Calculated properties

Compound  Symmetry  Functional  Remark  Result
orthorhombic Ca2 F1 P1  Pmmn  r2SCAN meta-GGA  -  elastic constant (C11) 127 GPa; elastic constant (C12) 27.4 GPa; elastic constant (C13) 26.8 GPa; elastic constant (C22) 113 GPa; elastic constant (C23) 50.5 GPa; elastic constant (C33) 89.9 GPa
orthorhombic Ba1 Eu2 Mn2 O7  Cmcm  HSE06 hybrid DFT  -  calculated band gap 0.00 eV
LiBaAuS2  P2/c  r²SCAN+rVV10  -  electron density of states mass 0.55 m_e; effective density of conduction states at 300 K 1e+19 per cm³; distance to the next conduction band 0.96 eV; hole mass 0.86 m_e; hole density of states mass 0.91 m_e; effective density of valence states at 300 K 2.2e+19 per cm³
tetragonal Ba1 Cu2 N4 Sr4  P4/ncc  r2SCAN meta-GGA  -  gap slope with pressure -4.4 meV/GPa; calculated gap slope with log volume 0.25 eV; calculated least direct gap slope with log volume 0.52 eV; hydrostatic bulk modulus 55.9 GPa
RaPdF4  Cmc21  r2SCAN meta-GGA  -  calculated least direct gap 1.94 eV; calculated band gap with spin-orbit coupling 1.83 eV
Ba7Sr4Ca  C2/m  r2SCAN meta-GGA  metallic, and in good metals electrons carry most of the heat  bulk over shear modulus 1.50; longitudinal sound speed 2.47 km/s; transverse sound speed 1.47 km/s; mean sound speed 1.62 km/s; Debye temperature 123 K; minimum lattice thermal conductivity 0.19 W/(m K)
orthorhombic Ca2 Cl1 Cr1 O4  Pbcm  HSE06 hybrid DFT  -  sizes of the largest moments within atomic spheres (Cr) 0.77 μB
orthorhombic Hf2 Pd1 Zn3  Fmmm  r2SCAN meta-GGA  -  absorption of a small sphere in water (400 to 700 nm) 17 μm²/μm³; absorption of a small sphere in water (700 to 1350 nm) 6.0 μm²/μm³
orthorhombic Ni5 Si2  Cccm  r2SCAN meta-GGA  -  volume 10.8 Å³/atom
triclinic C13H13N4O7P  P-1  r²SCAN+rVV10  -  electrons per atom (filled shells, C 2p) 2.7; band centre from the valence band top (filled shells, C 2p) -5.18 eV; electrons per atom (filled shells, H 1s) 0.6; band centre from the valence band top (filled shells, H 1s) -5.75 eV; electrons per atom (filled shells, P 3p) 1.3; band centre from the valence band top (filled shells, P 3p) -6.93 eV
Ti2Fe  Cmcm  r2SCAN meta-GGA  -  shear modulus 71.6 GPa; Young's modulus 177 GPa; Poisson ratio 0.24; density 5.83 g/cm³; hydrostatic bulk modulus 111 GPa; universal anisotropy index 0.19
LaFe2SiN  Cmcm  r2SCAN meta-GGA  metallic, and in good metals electrons carry most of the heat  bulk over shear modulus 1.54; longitudinal sound speed 6.11 km/s; transverse sound speed 3.60 km/s; mean sound speed 3.99 km/s; Debye temperature 482 K; minimum lattice thermal conductivity 1.2 W/(m K)
C4H2N5NaO  P21/c  r²SCAN+rVV10  -  hole mass (along a) 20 m_e
tetragonal Ag1 Ca2 Mg1 N1  P4/mmm  r2SCAN meta-GGA  -  states at the Fermi level per eV per atom of its element (Ca 3d) 0.43; states at the Fermi level per eV per atom of its element (Ag 4d) 0.017; states at the Fermi level per eV per atom of its element (N 2p) 0.17
monoclinic C10H16CdN6NiO2  C2/c  r²SCAN+rVV10  -  elastic constant (C46) 2.0 GPa
monoclinic Br4 Mg1 Na1 Rb1  P21/m  r²SCAN+rVV10  -  quadrupole coupling size (Na) 1.37 MHz; highest NQR line (Na) 0.692 MHz; field gradient Vzz (Mg) 0.56 ×10²¹ V/m²; field gradient's asymmetry (Mg) 0.79; quadrupole coupling size (Mg) 2.68 MHz; highest NQR line (Mg) 0.735 MHz